Calculations on tetragonal BeCuAgSnTe4 (space group I-4, No. 82) with MS1 yield an E_form of -0.19 eV atom⁻¹. Calculations on tetragonal ScTiPtGa (space group P4mm, No. 99) with HSE06 yield a C13 of 109.8 GPa, a C33 of 206.9 GPa, a C44 of 82.74 GPa, a Hill-averaged Poisson ratio of 0.302, a vL (polycrystal) of 4.803 km/s and a polycrystalline shear wave velocity of 2.558 km/s.